Computed values

Cd4Mg2S3Se3 (P3m1, No. 156), at 2 GPa | PET-MAD-S 1.6 (machine-learned potential) | average volume per atom 25.3 Å³ per atom